Simulation summary

TiWCu in P4/nmm, tetragonal / WC / DOS near EF (about ±0.2 eV): 0.520 states/eV per atom
Ba3Ag2Cd2As4 in P-3m1 / HSE / calculated E_gap: 0.34 eV
Mg3ZnSe3Te in Cm, monoclinic / GGA-PBEsol / formation energy: -0.96 eV/atom
NaSr2AgCl6 in R3, rhombohedral / PET-OMAD-S (machine-learned potential) / mean atomic volume: 27.4 Å³ per atom
MgYSn2 in P4/mmm, tetragonal / vdW-DF (remark: without LO-TO splitting) / ω_max(Γ): 195 cm-1
Ga3AlN2Sb2 in Cm / HSE / mean atomic volume: 20.1 Å³ per atom
NbWMoFe in Imm2, orthorhombic / HSE / DOS near EF (about ±0.4 eV): 0.541 states/eV per atom / spin polarization around the Fermi energy: 18.41 % / largest local magnetic moment (spin contribution): 3.067 μB
CdHg3ZnS5 in R3m, rhombohedral / BEEF-vdW (remark: without LO-TO splitting) / ω_max(Γ): 300 cm-1
CsK4CuO2Se in P4/mmm, tetragonal, uniaxially strained by +0.75% along [001] / PBEsol+D3 / ΔE vs. the undeformed cell: 0.266 meV atom⁻¹ / uniaxial tensile stress (negative in compression): 0.421 GPa
ScPtPdIn in F-43m, cubic / LDA / formation energy: -0.94 eV/atom
SrZn3Ga in I4mm, tetragonal / HISS+SOC / calculated E_gap: 0.00 eV
Al3InN2PAs in Cm, monoclinic / PET-OMat-S (machine-learned potential) / mean atomic volume: 16.8 Å³ per atom
TiSeHI in R3m / rVV10 / average electron effective mass: 1.10 m0
CsLi2BiBr6 in R-3, rhombohedral / MS1 / average electron effective mass: 0.96 m0
BaSiP2O8 in C2/m, monoclinic, at p = 1.5 GPa / r²SCAN (remark: without LO-TO splitting) / ω_max(Γ): 1220 cm-1
GeSiO4 in Cc, monoclinic / GGA-PBEsol / static dielectric constant κ: 4.7
VGaF6 in R-3, rhombohedral, under biaxial strain of +1.5% in the (0001) plane / HSE12s / frequency of the lowest Γ-point optical mode (negative values denote imaginary frequencies): 77.41 cm-1
Co5In in P-62m / GGA-PBEsol / mean atomic volume: 11.9 Å³ per atom
LaNaSeTe in R-3m, rhombohedral / GGA-PBEsol / frequency of the lowest Γ-point optical mode (negative values denote imaginary frequencies): 46.13 cm-1
LiCd2GaSe4 in I-4, tetragonal / GGA-PBEsol / calculated E_gap: 1.25 eV
K5H4F in C2/m, monoclinic / GGA-PBEsol (remark: without LO-TO splitting) / ω_max(Γ): 744 cm-1
Zn5S3Te2 in C2, monoclinic / Stillinger-Weber (force field) / frequency of the lowest Γ-point optical mode (negative values denote imaginary frequencies): 105.0 cm-1
Al2Se5 in I4/m, tetragonal / SevenNet-0 (machine-learned potential) / formation energy: -0.56 eV/atom
RbBrF2 in P63/mmc, hexagonal / SevenNet-0 (machine-learned potential) / elastic modulus C11: 17.74 GPa / elastic modulus C12: 10.87 GPa / elastic modulus C13: 16.33 GPa / elastic modulus C33: 52.43 GPa / elastic modulus C44: 0.22 GPa